B11 TiAg was studied in r²SCAN, where its theoretical E<sub>g</sub> equals 0.00 eV.

Sc4Ir7Sn6 (space group Im-3m) was studied in r²SCAN, where its DOS at E<sub>F</sub> with SOC equals 0.42 per eV per atom.

Li<sub>2</sub>Ca<sub>2</sub>IrO<sub>6</sub> (space group No. 12) was studied in r²SCAN, where its cohesive energy per atom with spin-orbit coupling (SOC) equals 4.85 eV/atom.

RaICl (space group Pnma) was studied in r2SCAN+rVV10, where its nearest-neighbour bond length d(Ra–Cl) equals 3.22 Å and its nearest-neighbour bond length d(Ra–I) equals 3.65 Å.

CaEu<sub>2</sub>V<sub>2</sub>O<sub>8</sub> (space group No. 166) was studied in r²SCAN, where its nearest-neighbour bond length d(V–O) equals 1.68 Å, its nearest-neighbour bond length d(Eu–O) equals 2.31 Å and its nearest-neighbour bond length d(Ca–O) equals 2.51 Å.

Within r²SCAN, La4RuRh (space group C2/c) is found to have a Rh 4d PDOS per atom integrated over occupied states of 8.3 and a normalized first moment of the occupied Rh 4d projected density of states about E<sub>F</sub> of -2.78 eV.

Within r²SCAN, FeSeS (space group No. 31) is found to have a shear modulus G of 116 GPa, an E-modulus of 271 GPa, a Poisson ratio of 0.17, a volumetric mass density of 6.18 g/cm³, a K of 138 GPa and a universal anisotropic index of 0.22.

C14H18F6N2O2 (space group P-1) was studied in r2SCAN+rVV10, where its magnitude of the N quadrupole coupling constant equals 3.83 MHz and its position of the highest-frequency peak in the nitrogen NQR spectrum equals 2.97 MHz.

Within HSE06, La<sub>5</sub>Ta<sub>2</sub>O<sub>12</sub> (space group No. 12) is found to have a theoretical E<sub>g</sub> of 1.67 eV.

La3Al2O7 (space group I4/mmm) was studied in r²SCAN, where its product of resistivity and electron mean free path along the least favourable axis equals 300 ×10⁻¹⁶ Ω m².

Sc<sub>2</sub>Ag<sub>4</sub>Zn<sub>5</sub> (space group No. 69) was studied in r²SCAN, where its Sc 3d PDOS per atom integrated over occupied states equals 2.0, its normalized first moment of the occupied Sc 3d projected density of states about E<sub>F</sub> equals -1.56 eV, its Ag 4d PDOS per atom integrated over occupied states equals 9.8, its normalized first moment of the occupied Ag 4d projected density of states about E<sub>F</sub> equals -5.31 eV, its Zn 3d PDOS per atom integrated over occupied states equals 10 and its normalized first moment of the occupied Zn 3d projected density of states about E<sub>F</sub> equals -7.51 eV.

Within r²SCAN, Sr<sub>3</sub>Ru<sub>2</sub>Ge<sub>7</sub> (space group No. 65) is found to have a real part of the dielectric constant at a wavelength of 633 nm of -4.3 and an imaginary permittivity ε″ at 633 nm of 14.

C<sub>4</sub>H<sub>7</sub>CuNO<sub>5</sub> (space group No. 14) was studied in r2SCAN+rVV10 shifted to the HSE06 gap, where its photon energy at which the direct absorption coefficient reaches 1 μm⁻¹ equals 4.46 eV, its theoretical absorption edge offset above E<sub>g</sub> equals 0.43 eV, its photon energy at which the direct absorption coefficient reaches 10 μm⁻¹ equals 5.75 eV, its direct absorption coefficient at 589 nm equals 0.00 per μm and its photovoltaic efficiency limit of a 0.5 μm film from direct optical transitions equals 0.0 %.

Within r²SCAN, AgNbMoO<sub>6</sub> (space group No. 163) is found to have a conduction-band density-of-states effective mass of 3.0 m₀, a CB effective density of states at 300 K of 1.3e+20 cm⁻³, an E<sub>CB2</sub> − E<sub>CB1</sub> of 0.01 eV, a valence-band hole effective mass of 1.1 m₀, a hole density-of-states effective mass of 2.6 m₀ and an effective valence band density of states (300 K) of 1e+20 cm⁻³.

CoPt<sub>3</sub> (space group No. 166) was studied in r²SCAN, where its shear modulus G equals 88.3 GPa, its E-modulus equals 237 GPa, its Poisson ratio equals 0.34, its volumetric mass density equals 18.5 g/cm³, its K equals 247 GPa and its universal anisotropic index equals 1.0.

YWC2 (space group Pnma) was studied in r²SCAN, where its optical absorption per unit volume of a small spherical particle in water between 400 and 700 nm equals 14 μm²/μm³ and its optical absorption per unit volume of a small spherical particle in water between 700 and 1350 nm equals 6.8 μm²/μm³.

Within r²SCAN, La2MgIr4P3 (space group P-4m2) is found to have a La 5d PDOS per atom integrated over occupied states of 2.3, a normalized first moment of the occupied La 5d projected density of states about E<sub>F</sub> of -3.37 eV, a La 4f PDOS per atom integrated over occupied states of 0.2, a normalized first moment of the occupied La 4f projected density of states about E<sub>F</sub> of -2.25 eV, an Ir 5d PDOS per atom integrated over occupied states of 8.0 and a normalized first moment of the occupied Ir 5d projected density of states about E<sub>F</sub> of -3.36 eV.

PdNpCl6 (space group C2/m) was studied in r2SCAN+rVV10, where its m<sub>h</sub> at 13° to the (100) plane normal equals 4.5 m₀, its effective mass of holes at 13° to the c-axis equals 15 m₀ and its m<sub>h</sub>* along b equals 30 m₀.

Sc3RhZn2 (space group Cmmm) was studied in r²SCAN, where its interband ε<sub>2</sub> at 3 eV equals 10 and its interband ε<sub>2</sub> at 5 eV equals 9.5.

Hf<sub>6</sub>MnIr<sub>5</sub> (space group No. 71) was studied in r²SCAN, where its width of the photon-energy range with hyperbolic dispersion equals 0.00 eV and its interband ε<sub>2</sub> averaged over 800–2500 nm equals 48.

Within r2SCAN+U, Ni<sub>2</sub>FeGeO<sub>6</sub> (space group No. 1) is found to have a hole mass 2° off the (010) normal of 2.4 m₀, an effective mass of holes at 19° to the c-axis of 7.0 m₀ and a hole effective mass at 19° from the a axis of 15 m₀.

Within r²SCAN, Ba<sub>2</sub>Ni<sub>2</sub>Au (space group No. 71) is found to have an interband ε<sub>2</sub> at 0.5 eV of 48, an interband ε<sub>2</sub> at 0.75 eV of 33, an interband ε<sub>2</sub> at 1 eV of 21, an interband ε<sub>2</sub> at 1.25 eV of 19, an interband ε<sub>2</sub> at 1.5 eV of 17 and an interband ε<sub>2</sub> at 2 eV of 16.

Sr<sub>2</sub>CuAu<sub>4</sub>Sn<sub>3</sub> (space group No. 115) was studied in r²SCAN, where its heat of formation equals -0.53 eV/atom.

Cd<sub>3</sub>(C<sub>4</sub>O<sub>4</sub>)<sub>2</sub>(OH)<sub>2</sub> (space group No. 12) was studied in r2SCAN+rVV10, where its elastic stiffness C46 equals 8.5 GPa.

ZrCoPdZn (space group F-43m) was studied in r2SCAN+SOC, where its μ<sub>orb</sub> of Co (spins ∥ c) equals 0.053 μ_B, its μ<sub>orb</sub> of Pd (spins ∥ c) equals 0.012 μ_B, its cobalt orbital moment m<sub>orb</sub> for S ∥ a equals 0.054 μ_B and its palladium orbital moment m<sub>orb</sub> for S ∥ a equals 0.003 μ_B.

Within r²SCAN, K<sub>2</sub>ZnO<sub>2</sub> (space group No. 72) is found to have an average partial charge on potassium by Bader partitioning of 0.81 e, an average partial charge on zinc by Bader partitioning of 1.16 e and an average partial charge on oxygen by Bader partitioning of -1.38 e.

Within r²SCAN, MnRh<sub>3</sub>Pt<sub>12</sub> (space group No. 123) is found to have a total magnetic moment per atom of 0.02 μB/atom.

La<sub>3</sub>Au<sub>2</sub>N (space group No. 63) was studied in r²SCAN, where its La 5d PDOS per atom integrated over occupied states equals 1.9, its normalized first moment of the occupied La 5d projected density of states about E<sub>F</sub> equals -2.48 eV, its La 4f PDOS per atom integrated over occupied states equals 0.2, its normalized first moment of the occupied La 4f projected density of states about E<sub>F</sub> equals -2.50 eV, its Au 5d PDOS per atom integrated over occupied states equals 9.6 and its normalized first moment of the occupied Au 5d projected density of states about E<sub>F</sub> equals -4.87 eV.

Y4Ru3In (space group P4/mmm) was studied in r²SCAN, where its In 5p PDOS per atom integrated over occupied states equals 2.2 and its normalized first moment of the occupied In 5p projected density of states about E<sub>F</sub> equals -2.20 eV.

Within r²SCAN, BK2LiO8P2 (space group P21/c) is found to have a K 3p PDOS per atom integrated over occupied states of 6.0, a DOS-weighted average of E − E<sub>VBM</sub> over occupied K 3p states of -11.04 eV, a B 2p PDOS per atom integrated over occupied states of 1.1, a DOS-weighted average of E − E<sub>VBM</sub> over occupied B 2p states of -6.75 eV, a P 3p PDOS per atom integrated over occupied states of 1.1 and a DOS-weighted average of E − E<sub>VBM</sub> over occupied P 3p states of -4.98 eV.

HfRhPdGa (space group No. 216) was studied in r²SCAN, where its unscreened plasma frequency equals 4.76 eV, its Fermi-surface rms average of v<sub>F</sub> equals 4.82 ×10⁵ m/s and its figure of merit ρ<sub>0λ</sub> equals 11.0 ×10⁻¹⁶ Ω m².

Within r2SCAN+rVV10, KNaPb2As2 (space group P3m1) is found to have an E<sub>hull</sub> of 2 meV/atom, an E<sub>coh</sub> of 2.81 eV/atom, a volumetric mass density of 5.75 g/cm³ and a formation enthalpy with spin-orbit coupling of -0.394 eV/atom.